Simulation summary

| compound | symmetry | system | functional | result |
|---|---|---|---|---|
| MgMnCl4 | P2/m | - | r2SCAN+rVV10 | mean distance from the Mg site to its 6 nearest neighbours 2.499 Å |
| SrCuMnGe2 | I-4m2 | +3% uniaxial strain along [001] | MACE-MPA-0 (machine-learned potential) | volume 19.8 Å³ per atom |
| Ti2TaSn | P4_2/mmc | -1% equibiaxial strain in (001) | hybrid DFT (HSE06) | theoretical band gap 0.00 eV |
| ZrNiGe | P4/nmm | at 15 GPa | DFT (r2SCAN) | volume 14.6 Å³ per atom |
| RbTaBr6 | R-3m | lattice fixed to that of RbTaCl6 | DFT (r2SCAN) | mean electron effective mass 0.94 electron masses |
| SrClI | C2/m | - | rev-vdW-DF2 | shear modulus (Hill average) 8.28 GPa; Young's modulus (Hill average) 22.02 GPa; Poisson's ratio (Hill average) 0.330 |
| Ba3La3YO9 | R3 | - | HSE12 | theoretical smallest direct gap 4.931 eV |
| FeCoNi3 | R3m | - | DFT-PBEsol | formation energy 0.00 eV per atom |